| compound | space group | case | theory | surface energy [J/m²] |
|---|---|---|---|---|
| gamma-TeO2 | P212121 | (100) surface, 10.7 Å film | r2SCAN+D4 | 0.74 |